DFT results

hexagonal indium(I) selenide (In2Se) [P63/mmc], pressure: 4 GPa
functional: BEEF-vdW
remark: doubtful: it includes the strain energy of another functional's geometry
ΔH relative to Pnnm: -55.95 meV per atom

monoclinic beryllium selenide (BeSe2) [C2/m], pressure: 2 GPa
functional: RPA@r2SCAN
remark: doubtful: it includes the strain energy of another functional's geometry
ΔH relative to Pnnm: 146.8 meV per atom